DFT results

crystal  space group  case  theory  result
hexagonal K2Be2AsSb  P-6m2  -  DFT (PBEsol)  formation energy -0.26 eV per atom
monoclinic Mg3N2O8  P21/c  -  DFT (PBE)  density 2.676 g/cm³; mean distance to the nearest neighbour 1.533 Å; lattice constant a 4.671 Å; lattice constant b 8.420 Å; lattice constant c 8.591 Å; β of the conventional cell 122.8 °
Hg4Zn4S5Se3  Cm  +3% uniaxial strain along [100]  r2SCAN meta-GGA  energy relative to the unstrained cell 4.182 meV/atom; uniaxial stress, positive in tension 1.996 GPa
orthorhombic ordered WS1.5Te0.5  Imm2  (010) in-plane biaxial strain of +0.8%  PBE+D3(BJ)  energy relative to the unstrained cell 1.811 meV/atom; mean in-plane stress, positive in tension 1.956 GPa